1. Mo(CO)6 at Si-terminated MoSi2(112) (tetragonal polymorph) precovered by 8.5 CO per nm², in-plane cell area 1.65 nm²: rev-vdW-DF2 (remark: the surface itself rearranges; the layer rearranges into a lower form than its reference; an adsorbed state may be short-lived; may include a further rebuilding of the surface; the layer is metastable) Bader charge on the adsorbate (net) -2.17 e, ΔWF on adsorption -0.62 eV, maximum harmonic vibrational wavenumber of the adsorbate 2081 cm⁻¹
2. Ru(CH3)F4 adsorbed on Al/Ru-terminated RuAl(110): rev-vdW-DF2 (remark: some starts fell apart, so it may be short-lived) Bader charge on the adsorbate (net) -2.16 e, adsorbate-induced work function change, one adsorbate per 1.01 nm² 0.06 eV, maximum harmonic vibrational wavenumber of the adsorbate 3074 cm⁻¹
3. (CH3)2NNH2* on PF3-precovered Mo(110), 3.6 PF3 nm⁻², in-plane cell area 1.12 nm²: rev-vdW-DF2 Bader charge on the adsorbate (net) 0.18 e, ΔWF on adsorption -0.75 eV, maximum harmonic vibrational wavenumber of the adsorbate 3341 cm⁻¹
4. (CH3)2NNH2 coadsorbed with EtCp on Ir(111) (EtCp preadsorbed at 1.9 nm⁻²), in-plane cell area 1.61 nm²: rev-vdW-DF2 Bader charge on the adsorbate (net) 0.23 e, ΔWF on adsorption -0.27 eV, maximum harmonic vibrational wavenumber of the adsorbate 3328 cm⁻¹
5. atomic F adsorbed on Ru/Si-terminated CsCl-type RuSi(110) precovered with 3.1 Cl per nm², 0.97 nm² cell: rev-vdW-DF2 Bader charge on the adsorbate (net) -0.86 e, ΔWF on adsorption 0.19 eV, maximum harmonic vibrational wavenumber of the adsorbate 600 cm⁻¹
6. MeOH adsorbed on bare tetragonal SrTiO3(001), TiO2-ended, adsorbed as the whole molecule, 0.83 per square nanometre: r2SCAN+rVV10 (remark: the real surface's reconstruction is left out) Bader charge on the adsorbate (net, positive for electron loss) 0.05 e, adsorption-induced vacuum level shift -0.49 eV
7. CH$_{3}$ on Ru(0001) with 5.9 preadsorbed Cl atoms per nm², 1.02 nm² of surface per periodic cell: rev-vdW-DF2 Bader charge on the adsorbate (net) -0.20 e, ΔWF on adsorption 0.06 eV, maximum harmonic vibrational wavenumber of the adsorbate 3020 cm⁻¹
8. H atom on the mixed Co/Si-terminated CoSi(100) surface bearing 4.3 PF$_{3}$/nm², 1.17 nm² of surface per periodic cell: rev-vdW-DF2 Bader charge on the adsorbate (net) -0.16 e, ΔWF on adsorption 0.05 eV, maximum harmonic vibrational wavenumber of the adsorbate 1878 cm⁻¹
9. SiH3Cl adsorbed on Si-terminated NbSi2(10-12) precovered with 6.5 Br per nm², 1.53 nm² cell: rev-vdW-DF2 (remark: the surface itself rearranges) Bader charge on the adsorbate (net) -0.01 e, ΔWF on adsorption 0.08 eV, maximum harmonic vibrational wavenumber of the adsorbate 2216 cm⁻¹
10. CH$_{3}$CH(CH$_{3}$)NCCH$_{3}$ adsorbed on the Al-terminated NiAl(100) surface: rev-vdW-DF2 Bader charge on the adsorbate (net) -2.16 e, adsorbate-induced work function change, one adsorbate per 1.0 nm² -0.45 eV, maximum harmonic vibrational wavenumber of the adsorbate 3035 cm⁻¹
11. HfCp(NMe2)3 adsorbed on θ-TaN(0001), with a full layer of NH in the places of the next N, coverage 1.12 per nm², intact: r2SCAN+rVV10 (remark: an idealized termination) Bader charge on the adsorbate (net, positive for electron loss) 0.00 e, adsorbate-induced work-function shift, Δφ -0.02 eV
12. trisilylamine adsorbed on fluorinated bixbyite Y2O3(111), with 3.1 bridging F per nm², adsorbed as the whole molecule, 0.52 per square nanometre: r2SCAN+rVV10 Bader charge on the adsorbate (net, positive for electron loss) 0.02 e, adsorption-induced vacuum level shift 0.25 eV
13. Ta(NtBu)(NEt2)3 adsorbed on fluorinated rutile SnO2(110), with 4.7 terminal F and 4.7 bridging F per nm², coverage 0.58 per nm², intact: r2SCAN+rVV10 (remark: the gap nearly closes, so it's sensitive to the cell and method) Bader charge on the adsorbate (net, positive for electron loss) 1.45 e, adsorption-induced vacuum level shift -3.29 eV, adsorbate spin magnetic moment from Hirshfeld partitioning (absolute value) 1.48 Bohr magnetons
14. CH$_{3}$O adsorbate on Rh(211) with an existing adlayer of 1.7 C5H4Me per nm², 1.78 nm² of surface per periodic cell: rev-vdW-DF2 (remark: the layer has a lower arrangement that the search missed) Bader charge on the adsorbate (net) -0.45 e, ΔWF on adsorption -0.07 eV, maximum harmonic vibrational wavenumber of the adsorbate 2960 cm⁻¹
15. SiH$_{3}$SiH$_{2}$SiH$_{2}$ on the Si-terminated TiSi$_{2}$(111) slab (Strukturbericht C54, initial I adatom density 5.9 per nm²), 1.36 nm² of surface per periodic cell: rev-vdW-DF2 (remark: the surface itself rearranges; an adsorbed state may be short-lived; the layer has a lower arrangement that the search missed) Bader charge on the adsorbate (net) -0.39 e, ΔWF on adsorption -0.02 eV, maximum harmonic vibrational wavenumber of the adsorbate 2173 cm⁻¹
16. C₅H₅N on bare Ag(111), adsorbed as the whole molecule, 0.87 per square nanometre: r2SCAN+rVV10 Bader charge on the adsorbate (net, positive for electron loss) 0.05 e, adsorbate-induced work-function shift, Δφ -1.20 eV
17. SiH$_{3}$SiHSiH$_{3}$ adsorbate on Si-terminated CoSi$_{2}$(111) bearing 9.0 Cl atoms nm⁻², 1.12 nm² of surface per periodic cell: rev-vdW-DF2 (remark: the layer rearranges into a higher form than its reference, and a lower one may exist; may include a further rebuilding of the surface) Bader charge on the adsorbate (net) 0.09 e, ΔWF on adsorption -0.40 eV, maximum harmonic vibrational wavenumber of the adsorbate 2278 cm⁻¹
18. Si$_{2}$Cl$_{6}$ on δ-Ni$_{2}$Si(100) in the b < a < c setting, Ni-terminated, precovered with CO (3.8 nm⁻²), 1.05 nm² of surface per periodic cell: rev-vdW-DF2 Bader charge on the adsorbate (net) -0.01 e, ΔWF on adsorption -0.23 eV, maximum harmonic vibrational wavenumber of the adsorbate 587 cm⁻¹
19. AlHCl adsorbed on Al-terminated Ni2Al3(10-11): rev-vdW-DF2 Bader charge on the adsorbate (net) -0.63 e, adsorbate-induced work function change, one adsorbate per 1.21 nm² 0.82 eV, maximum harmonic vibrational wavenumber of the adsorbate 1418 cm⁻¹
20. BF$_{3}$ adsorbate on a substrate-free WS$_{2}$ monolayer, adsorbed as the whole molecule, 0.72 per square nanometre: r2SCAN+rVV10 Bader charge on the adsorbate (net, positive for electron loss) -0.04 e, adsorption-induced vacuum level shift 0.07 eV
21. NH2 adsorbed on Si-terminated tetragonal WSi2(112) precovered with 7.2 N per nm², 1.24 nm² cell: rev-vdW-DF2 (remark: the surface itself rearranges) Bader charge on the adsorbate (net) -0.75 e, ΔWF on adsorption -0.21 eV, maximum harmonic vibrational wavenumber of the adsorbate 3553 cm⁻¹
22. HNMe2 adsorbed on hydroxylated α-Al2O3(0001), with 5.1 terminal OH and 5.1 bridging OH per nm², adsorbed as the whole molecule, 0.73 per square nanometre: r2SCAN+rVV10 (remark: at best metastable, as a reacted form is lower in r2SCAN+rVV10; a bond of the surface opens) Bader charge on the adsorbate (net, positive for electron loss) 0.03 e, adsorption-induced vacuum level shift -1.02 eV
23. CF$_{2}$/TaC(100), clean surface, adsorbed as the whole molecule, 0.78 per square nanometre: r2SCAN+rVV10 (remark: at best metastable, as a reacted form is lower in r2SCAN+rVV10) Bader charge on the adsorbate (net, positive for electron loss) -0.44 e, adsorbate-induced work-function shift, Δφ 0.22 eV
24. DMAS adsorption on bare GaP(110), adsorbed as the whole molecule, 0.80 per square nanometre: r2SCAN+rVV10 Bader charge on the adsorbate (net, positive for electron loss) 0.08 e, adsorption-induced vacuum level shift -0.90 eV